Ag2AlCr2S6 (space group C2/m); DFT-r2SCAN; stiffness coefficient c44: 1.2 GPa; stiffness coefficient c55: 1.8 GPa; stiffness coefficient c66: 37.1 GPa; stiffness coefficient c15: -1.6 GPa; stiffness coefficient c25: 2.3 GPa; stiffness coefficient c35: -1.1 GPa
Fe2Hf3Sc2 (space group C2/m); DFT-r2SCAN; stiffness coefficient c44: 50.3 GPa; stiffness coefficient c55: 42.6 GPa; stiffness coefficient c66: 51.4 GPa; stiffness coefficient c15: -9.3 GPa; stiffness coefficient c25: 3.6 GPa; stiffness coefficient c35: 1.6 GPa
Rh3Pr2Ge (space group R-3m); DFT-r2SCAN; stiffness coefficient c11: 217 GPa; stiffness coefficient c12: 73.4 GPa; stiffness coefficient c13: 100 GPa; stiffness coefficient c33: 256 GPa; stiffness coefficient c44: 20.4 GPa; stiffness coefficient c14: -0.2 GPa
Y2Ni2Zn3 (space group C2/m); DFT-r2SCAN; stiffness coefficient c11: 123 GPa; stiffness coefficient c12: 77.2 GPa; stiffness coefficient c13: 63.0 GPa; stiffness coefficient c22: 150 GPa; stiffness coefficient c23: 86.3 GPa; stiffness coefficient c33: 141 GPa
C9H10NO9Tb (space group P-1); r2SCAN+rVV10; stiffness coefficient c11: 26.4 GPa; stiffness coefficient c12: 16.1 GPa; stiffness coefficient c13: 11.9 GPa; stiffness coefficient c22: 34.2 GPa; stiffness coefficient c23: 13.7 GPa; stiffness coefficient c33: 73.4 GPa
Bi2RaO6 (space group P-31m); DFT-r2SCAN; stiffness coefficient c11: 154 GPa; stiffness coefficient c12: 83.2 GPa; stiffness coefficient c13: 42.8 GPa; stiffness coefficient c33: 81.9 GPa; stiffness coefficient c44: 28.9 GPa; stiffness coefficient c15: 12.8 GPa
V6Fe4Mn3O24 (space group P-1); r2SCAN+U; stiffness coefficient c44: 44.4 GPa; stiffness coefficient c55: 40.9 GPa; stiffness coefficient c66: 39.8 GPa; stiffness coefficient c14: -9.0 GPa; stiffness coefficient c15: -11.2 GPa; stiffness coefficient c16: -2.8 GPa
AlZnZr (space group Imma); DFT-r2SCAN; stiffness coefficient c11: 231 GPa; stiffness coefficient c12: 68.2 GPa; stiffness coefficient c13: 67.5 GPa; stiffness coefficient c22: 232 GPa; stiffness coefficient c23: 41.9 GPa; stiffness coefficient c33: 242 GPa
CoFe2 (space group I4/mmm); DFT-r2SCAN; stiffness coefficient c11: 294 GPa; stiffness coefficient c12: 153 GPa; stiffness coefficient c13: 148 GPa; stiffness coefficient c33: 279 GPa; stiffness coefficient c44: 137 GPa; stiffness coefficient c66: 143 GPa
C4H12BN (space group P-1); r2SCAN+rVV10; stiffness coefficient c11: 19.4 GPa; stiffness coefficient c12: 4.8 GPa; stiffness coefficient c13: 8.2 GPa; stiffness coefficient c22: 22.7 GPa; stiffness coefficient c23: 9.1 GPa; stiffness coefficient c33: 21.3 GPa
C5H5NCl2 (space group P21/m); r2SCAN+rVV10; stiffness coefficient c11: 18.7 GPa; stiffness coefficient c12: 9.4 GPa; stiffness coefficient c13: 20.6 GPa; stiffness coefficient c22: 25.3 GPa; stiffness coefficient c23: 8.0 GPa; stiffness coefficient c33: 33.3 GPa
GaAuCu2S4 (space group I-42m); DFT-r2SCAN; stiffness coefficient c11: 91.6 GPa; stiffness coefficient c12: 86.8 GPa; stiffness coefficient c13: 76.7 GPa; stiffness coefficient c33: 101 GPa; stiffness coefficient c44: 25.4 GPa; stiffness coefficient c66: 38.4 GPa
SnBa2Te2S2 (space group P21/m); r2SCAN+rVV10; stiffness coefficient c46: -2.0 GPa
AlZn6Pd2 (space group C2/m); DFT-r2SCAN; stiffness coefficient c11: 178 GPa; stiffness coefficient c12: 81.4 GPa; stiffness coefficient c13: 86.4 GPa; stiffness coefficient c22: 183 GPa; stiffness coefficient c23: 66.9 GPa; stiffness coefficient c33: 143 GPa
Sn3InIr2Ca2 (space group Cm); DFT-r2SCAN; stiffness coefficient c11: 121 GPa; stiffness coefficient c12: 49.4 GPa; stiffness coefficient c13: 50.3 GPa; stiffness coefficient c22: 153 GPa; stiffness coefficient c23: 85.9 GPa; stiffness coefficient c33: 121 GPa
C9H13CuIN9S3 (space group P-1); r2SCAN+rVV10; stiffness coefficient c24: -1.4 GPa; stiffness coefficient c25: 0.4 GPa; stiffness coefficient c26: 2.8 GPa; stiffness coefficient c34: 2.7 GPa; stiffness coefficient c35: -0.2 GPa; stiffness coefficient c36: 1.7 GPa